DFT results

| Formula | Case | Theory | Remark | ΔE‡ relative to the adsorbed state [eV] | TS energy relative to separated reactants [eV] | ETS − E_products(ads) [eV] | Highest overall barrier between any state and a later state, with the desorption step counted [eV] |
|---|---|---|---|---|---|---|---|
| low-cristobalite SiO₂(101) with 4.9 F per nm² | ligand transfer F* + GaCl3 → Cl* + GaFCl2, which hands Cl to a top Si atom (originally bonded to 3 O and 1 F), 1.63 nm² cell | RPBE//r²SCAN+rVV10 | r2SCAN+rVV10 missed its lab check on barriers; a higher saddle may lie on the way | 1.32 | 1.50 | 0.50 | 1.50 |